4H-SiC, Ru_i center, net spin 0 μB at charge +2 and 1 μB at charge +1 | r2SCAN + one-dimensional multiphonon theory with HSE06 coupling (remark: the carrier changes its orbital on the way; from an extrapolated curve; other routes probably dominate; such values missed their lab check badly, and real capture can be far faster) | direct multiphonon electron capture cross-section at room temperature, charge state +2 1.6e-15 cm²